First-principles data

amorphous InGaZnO_x (In/Ga/Zn molar ratio 2/1/1), Ga atom (neighbours O at 1.79, 1.80 and 1.82 Å; nearest metal In at 2.96 Å; 1.85 Å from the defect) at an O vacancy (charge +1; the missing O was bonded to 2 In and 1 Ga; nearest metals Ga at 1.8 Å, In at 2.1 Å, In at 2.4 Å, In at 2.8 Å and Ga at 3.4 Å) | LAK on r2SCAN geometries (remark: not checked against measurements; a learned potential made the glass; the isotropic part lacks core polarization; this form is never the stable one in HSE06) | ⁶⁹Ga isotropic hyperfine coupling constant 257 MHz | principal value of A(⁶⁹Ga) with the smallest magnitude 214 MHz | principal ⁶⁹Ga HFCC (middle in magnitude) 217 MHz | principal ⁶⁹Ga hyperfine coupling constant of largest magnitude 340 MHz
NiSi (space group Pnma), free-standing 0.77 nm thick (100) film, 12 atomic layers, both faces Si-terminated and cut 0.87 Å above the next Ni layer, with 5.4 Cl atoms/nm² adsorbed in an ordered layer on the top face | RPBE on rescaled r2SCAN geometries (remark: this method missed its lab check on elements' work functions) | mean work function φ (upper and lower surfaces) 4.67 eV